DFT results

compound	symmetry	theory	remark	enthalpy of formation [eV/atom]
AgZn2AlTe4	I-42m	optPBE-vdW	-	-0.42
AuCaSi3	I4mm, #107	PET-MAD-S 1.6 (machine-learned potential)	-	-0.32
MgHf4InC2	P-6m2	r2SCAN	-	-0.70
As2In4PSb	P-42m, #111	SCAN	doubtful: it includes the strain energy of another functional's geometry	-0.27
Cd2HfO6Sn	R3, #146	MS2	doubtful: it includes the strain energy of another functional's geometry	-2.00
Ba3Ge4Mg5	P-43m, #215	LDA	-	-0.29
As2GeS2Te2	R3m, #160	revTPSS	doubtful: it includes the strain energy of another functional's geometry	-0.03
YTi2N3	P-3m1	rev-vdW-DF2	-	-1.86
HfNZr	Cmmm, #65	optB86b-vdW	doubtful: it includes the strain energy of another functional's geometry	-1.39
HfPdSi	Pnma	LDA	doubtful: it includes the strain energy of another functional's geometry	-1.02
Rb2ScSe4Y	P2/m, #10	MS2	doubtful: it includes the strain energy of another functional's geometry	-1.80
Ge2MgO4Sn	I4mm, #107	rVV10	-	-1.56